Computed values

r²SCAN on rescaled PBEsol geometries run on cobalt (P6₃/mmc), (0001) cleavage with Hf replacing Co atoms at the fracture plane, 4.78 Hf atoms/nm² (1 per 4 primitive surface cells), charge-neutral supercell, cleaved between atomic layers 1.98 Å apart (remark: not checked against measurements) finished: change in unrelaxed cleavage energy per Hf atom with respect to the pristine crystal = -0.18 eV, maximum traction under rigid separation (estimated at the PBEsol peak-traction opening) = 32.0 GPa, relative change in cohesive strength vs. the pure crystal (estimated at the separation where the PBEsol traction peaks) = -8.0 %